Computed values

Mo(C6H6)2 on clean α-MoO3(010), coverage 0.77 per nm², reacted: split into MoC6H6 (on O) and C6H6 (unbound), 6 Mo-C bonds opened; rev-vdW-DF2//r2SCAN+rVV10 (remark: not checked against measurements; electrons probably enter the slab's conduction band, so it's sensitive to the cell and method; other products may be lower); reactive adsorption energy from the gas (negative if exothermic) -2.43 eV
α-Al2O3 (R-3c), substitutional Br on the O site, total magnetization (μB): 1 for q = 0, 0 for q = -1; HISS (remark: one charge is never the lowest (negative U)); mass-weighted displacement ΔQ between the charge states (0/-1) 2.16 amu^½ Å; largest displacement of an atom between the charge states (0/-1) 0.24 Å
W (Im-3m), interstitial C diffusion; RPBE + harmonic transition-state theory on rescaled r2SCAN geometries and vibrations (remark: the same calculation in r2SCAN missed its lab check on diffusivities); log10 of the diffusivity in m²/s (100 °C) -26.3; log10 of the diffusivity in m²/s (400 °C) -17.5; log10 of the diffusivity in m²/s (800 °C) -13.4; activation energy of diffusion (Arrhenius slope at 400 °C) 1.46 eV; log10 of the diffusion prefactor D0 in m²/s (400 °C) -6.6
gas-phase dissociative ionization e⁻ + SiH2(nBu) → SiH2⁺ + nBu + 2 e⁻; PBE0-D3(BJ)//ωB97X-D3(BJ) (remark: not checked against measurements); thermochemical threshold energy at 0 K 11.69 eV
a-MoO3 (4.1 OH/nm², model of Mo native oxide) vs. a-HfO2 (6.7 OH/nm²), initial uptake of MoO2Cl2 after the inhibitor butylphosphonic acid (100 Pa; a full layer wherever it stays), 10 Pa precursor partial pressure; transition-state theory on r2SCAN+rVV10 (no better than guessing on published processes) (remark: this method missed its lab check on sticking probabilities; first steps on ideal surfaces, not a film's selectivity; one patch of a glass that a learned potential made; this approach missed its lab check on selectivity; uptake on HfO2 is rough; uptake on oxidised Mo is rough); log10 of the uptake rate on oxidised Mo over that on HfO2 (250 °C) 1.3; log10 of the uptake rate on oxidised Mo over that on HfO2 (400 °C) 0.9; log10 of the uptake rate on oxidised Mo over that on HfO2 (550 °C) 0.7
3C-SiC (F-43m), Cr on C's site, charge +1, 3 unpaired electrons, Cr relaxed off the site, like an interstitial beside a vacancy; PBEsol; distance from Cr to C (the 3 nearest C among the neighbors of Cr and of its starting site) 2.07 Å; stretching force constant between Cr and C (the 3 nearest C among the neighbors of Cr and of its starting site) 7.2 eV/Å²; distance from Cr to Si (the 3 nearest Si among the neighbors of Cr and of its starting site) 2.21 Å; stretching force constant between Cr and Si (the 3 nearest Si among the neighbors of Cr and of its starting site) 12.1 eV/Å²; distance from Cr to Si (the 4th to 6th nearest Si among the neighbors of Cr and of its starting site) 2.49 Å; stretching force constant between Cr and Si (the 4th to 6th nearest Si among the neighbors of Cr and of its starting site) 4.1 eV/Å²
amorphous InGaZnO4 of low density (5.53 g/cm³), In atom (neighbours O at 2.06, 2.07, 2.13, 2.20 and 2.40 Å; nearest metal Ga at 3.14 Å; 5.38 Å from the defect) at an O vacancy holding one H (charge 0; as H on metal; the missing O was bonded to 1 In, 1 Ga and 2 Zn; nearest metals Ga at 1.9 Å, Zn at 2.0 Å, In at 2.2 Å, Zn at 2.7 Å and Ga at 3.5 Å); HSE06 on r2SCAN geometries (remark: not checked against measurements; a learned potential made the glass; it may ionize in a larger cell; this method's Ga and In couplings were 30 to 70% too small in two measured radicals; the isotropic part lacks core polarization; this form is never the stable one in HSE06); isotropic ¹¹⁵In hyperfine coupling 158 MHz; principal ¹¹⁵In hyperfine value (smallest in size) 156 MHz; principal ¹¹⁵In hyperfine value (middle in size) 156 MHz; principal ¹¹⁵In hyperfine value (largest in size) 162 MHz
Cl atom loss from gas-phase CH2(SiCl3)2⁻ to give SiCl3CH2SiCl2⁻, parent molecule: bis(trichlorosilyl)methane; ωB97M-V//ωB97X-D3(BJ) (remark: not checked against measurements); dissociation energy at 0 K 2.66 eV
180° domain boundary on (21-30) in wurtzite Zn0.833Mg0.167O, kinked IDB*, kink spacing 2½ cells, migrating by kink motion, single random configuration of 216 sites; r2SCAN on r2SCAN+rVV10 geometries (remark: not checked against measurements); wall energy 182 mJ/m²
a-InGaZnO (In:Ga:Zn = 1:3:6), O atom (bonded to 2 Ga and 1 Zn; 3.34 Å from the defect) at interstitial H (charge -1; as a hydroxyl; nearest metals Zn at 2.4 Å, Zn at 2.5 Å, Ga at 2.8 Å, Ga at 2.9 Å and Zn at 2.9 Å); LAK on r2SCAN geometries (remark: such values missed their lab check; a learned potential made the glass; it may ionize in a larger cell; metals trap two of the electrons, and in HSE06 such forms are almost never as stable as charge +1); quadrupole coupling C_Q of ¹⁷O 4.44 MHz
Pt on W's site in free-standing monolayer 2H-WSe2; HSE06 (remark: a hybrid suits the metal reservoir poorly; not checked against measurements); formation energy when neutral (from fcc Pt and bcc W) 3.58 eV
gas-phase dissociative electron attachment e⁻ + SbCl2(OMe) → SbCl2⁻ + OCH3; ωB97M-V//ωB97X-D3(BJ) (remark: not checked against measurements; a ground state's spin is unsure); thermochemical threshold energy at 0 K 1.17 eV